Computed values

## CsTl2NbTe3Se in #8
HSE results
formation energy referenced to the I-42m phases of CsTl2NbTe4 and CsTl2NbSe4: -2.327 meV atom⁻¹

## ScOI in C2/m
rVV10 results
cell volume per atom: 22.7 A^3/atom

## ZrTaSn2S8 in #10, indium at the tin position (InSn) (site 2 of 2), site fraction 1/4
r2SCAN+D3(BJ) results
remark: doubtful: the average over energy may be far from the value at the Fermi level itself, and can even change the other way
electronic density of states near the Fermi level (within about 0.4 eV): 0.323 states/eV per atom

## ordered Sn0.3125Si0.1875Ge0.5 in #6
optB88-vdW results
enthalpy of formation: 0.13 eV atom⁻¹

## Ca2RhPd in #225
BLYP results
electronic density of states near the Fermi level (within about 0.4 eV): 0.421 states/eV per atom

## TiPdP in Pnma, (001) surface, 7.3 Å film
r²SCAN results
electronic density of states near the Fermi level (within about 0.2 eV): 0.855 states/eV per atom

## (10-10) Mg3Y2Au4 surface in #164, slab thickness = 8.2 Å
GGA-PBEsol results
remark: doubtful: the cells may differ in a second way, such as a distortion that only some of them made, so their differences needn't come from the stated change
electronic density of states near the Fermi level (within about 0.2 eV): 0.521 states/eV per atom

## ZrNi5Pt3 in #44
GGA-PBEsol results
enthalpy of formation: -0.34 eV atom⁻¹

## Fe3Co2Ni5 in P3m1
N12 results
electronic density of states near the Fermi level (within about 0.4 eV): 1.367 states/eV per atom
spin polarization around the Fermi energy: -36.61 %
maximum site-projected spin moment: 2.349 Bohr magnetons

## Nb2MoWO10 in #115
N12-SX results
electronic density of states near the Fermi level (within about 0.4 eV): 0.229 states/eV per atom

## HfNb2VN4 in #156
vdW-DF3-opt1 results
electronic density of states near the Fermi level (within about 0.2 eV): 0.243 states/eV per atom

## Nb3Mo in #123, neutral molybdenum vacancy defect (VMo), supercell of 32 atoms
GGA-PBEsol results
electronic density of states near the Fermi level (within about 0.4 eV): 1.118 states/eV per atom